Computed values

| Formula | Symmetry | Method | Calculated density [g/cm^3] | Energy relative to competing phases [meV atom⁻¹] | E$_{coh}$ per atom [eV atom⁻¹] |
|---|---|---|---|---|---|
| RbAlF$_{4}$ | P4/mmm, tetragonal | DFT (r2SCAN) | 3.73 | -16 | 4.96 |